Task: estimate the PBE+D3(BJ) result for an isolated sheet of Pt2SSe3 (space group No. 10) (layer number N = 1).
Answer: E_vac − E_CBM 4.5 eV

Task: estimate the PET-OMat-S (machine-learned potential) result for Mg2Sc2InGaC4 (space group No. 121).
Answer: V/N 16 Å³ per atom

Task: estimate the LDA result for rock salt lead monosulfide (001) (17.5 Å thick layer).
Answer: γ_surf 0.3 J/m²

Q: What does PBE give for Sc substituting for Ta (Sc_Ta) in TaNbC2 (space group No. 156) (1 out of 9)?
A: The energy of substitution is 0.7 eV.